Simulation summary

Q: What does DFT-r2SCAN give for ordered HfGa0.5Al0.5 (Amm2)?
A: The elastic stiffness constant C44 is 84.9 GPa, the elastic stiffness constant C55 is 76.1 GPa and the elastic stiffness constant C66 is 139 GPa.

Q: What does DFT-r2SCAN give for Pd4ZrHf2As4 (Pm)?
A: The elastic stiffness constant C44 is 55.1 GPa, the elastic stiffness constant C55 is 50.0 GPa, the elastic stiffness constant C66 is 71.5 GPa, the elastic stiffness constant C15 is 0.1 GPa, the elastic stiffness constant C25 is 2.8 GPa and the elastic stiffness constant C35 is 5.1 GPa.

Task: estimate the r²SCAN+rVV10 result for C34H20F4O2 (P-1).
Answer: elastic stiffness constant C45 -1.6 GPa, elastic stiffness constant C46 1.4 GPa and elastic stiffness constant C56 4.9 GPa

Q: What does r²SCAN+rVV10 give for Bi4In2CaSr2 (C2/m)?
A: The elastic stiffness constant C46 is 1.2 GPa.